| compound | symmetry | system | theory | remark | result | experiment |
|---|---|---|---|---|---|---|
| barium palladium telluride (Ba4PdTe5) | Immm | - | r²SCAN+rVV10 | - | heat of formation -1.67 eV atom⁻¹ | - |
| magnesium zinc iodide (Mg2ZnI6) | P-31m | - | r²SCAN+rVV10 | - | heat of formation -1.00 eV atom⁻¹ | - |
| orthorhombic CsPbCl3 | Pnma | substitutional S on the Cl site | the study of a defect (r²SCAN+rVV10, against HSE06's band edges, with one trapped carrier's self-interaction removed) | - | classical barrier for nonradiative carrier capture 0.39 eV; formation energy of the defect with the Fermi level at mid-gap, under growth conditions that favour it 0.25 eV; peak emission energy Eem 1.19 eV | - |
| beryllium aluminum oxide (BeAl2O4) | Fd-3m | - | r²SCAN | - | ρ 3.71 g/cm^3; E_compound − E_competing phases 54 meV atom⁻¹; cohesive energy 6.37 eV atom⁻¹ | BeAl2O4 (chrysoberyl, Pnma): density 3.69 g/cm³ (X-ray density from cell) |
| potassium strontium bromide (KSr2Br5) | I4/mcm | - | HSE | - | computed bandgap 5.47 eV | - |
| lanthanum rhodium germanide (LaRhGe) | Pmmn | (001) face | r²SCAN+rVV10 | - | surface formation energy 0.67 J m⁻² | - |
| NaCl-type HgO | - | (331) face, alt. termination | GGA-PBE | perhaps lowered by a distortion | surface formation energy 0.10 J m⁻² | - |
| K4NaAlO4 | I-4 | - | r²SCAN | - | magnetic moment 0.00 μ_B/atom | - |